Computed values

InGaAl3N5 (R3m) was studied in CAM-B3LYP (remark: doubtful: the k-mesh, or the interpolation on it, may be too coarse), where its calculated smallest valence-to-conduction band gap at the same k-point equals 6.404 eV.
Within PBEsol0, Mg4ZnSe5 (I4/m) is found to have a calculated smallest valence-to-conduction band gap at the same k-point of 2.930 eV.